compound & system & method & remark & d_max(Ti-C) within the adsorbate [Å] & longest C–C bond in the adsorbed species [Å] \\
\hline
Ti(CH3)2Cp2 adsorbed on Si-terminated C54-TiSi2(111) precovered with 8.8 Si per nm² & 1.82 nm² cell & rev-vdW-DF2 & a pose with a barely broken bond is lower; an adsorbed state may be short-lived; the search may have missed a lower arrangement of the layer & 2.46 & 1.43 \\